{"compound": "gaseous Ta(SH)3", "system": "name: tris(sulfanyl)tantalum", "method": "ωB97X-D3(BJ)", "remark": "a ground state's spin is unsure; the neutral has a lower form", "Ta-S distance (center to ligand) [Å]": 2.289, "smallest S-Ta-S angle [degrees]": 119, "largest S-Ta-S angle [degrees]": 121}
{"compound": "gaseous Ta(SH)2", "system": "name: bis(sulfanyl)tantalum", "method": "ωB97X-D3(BJ)", "remark": "a ground state's spin is unsure", "Ta-S distance (center to ligand) [Å]": 2.303, "S-Ta-S angle [degrees]": 145}
{"compound": "gaseous TaS2⁺", "system": "singlet, cation of: tantalum disulfide", "method": "ωB97X-D3(BJ)", "Ta-S distance (center to ligand) [Å]": 2.101, "S-Ta-S angle [degrees]": 105}